When the strontium magnesium oxide SrMgO2 (P4/mmm) is calculated with GGA-PBE (remark: doubtful: it includes the strain energy of another functional's geometry), the energy relative to the composition-weighted average of SrO and MgO in their Fm-3m forms is 344.8 meV atom⁻¹.
We ran rigid-ion Morse (force field) on the strontium magnesium oxide SrMg3O4 (Pm-3m) (remark: doubtful: the cell and its end members may not have kept one structure) and found that its energy relative to the composition-weighted average of SrO and MgO in their Fm-3m forms is 337.5 meV atom⁻¹.